Computed values

We ran r2SCAN on r2SCAN+rVV10 geometries on a free-standing (010) film of 6 cation layers cut from antipolar orthorhombic (Pbca) HfO2 (indexed on a 10.0 × 5.2 × 5.0 Å cell, with 2 × (O replaced by NH) on each face per 50 Å² cell) (remark: not checked against measurements; sensitive to the arrangement of H) and found that its absolute vacuum-level difference between the two surfaces is 0.00 eV.

We ran r2SCAN+rVV10 on a freestanding (100)-oriented tetragonal Hf0.5Zr0.5O2 (P42/nmc) thin film with a thickness of 12 cation layers (3.6 x 3.6 x 5.2 Å reference cell for hkl, interleaved Hf and Zr planes, uncovered surfaces) (remark: not checked against measurements) and found that its absolute vacuum-level difference between the two surfaces is 0.01 eV.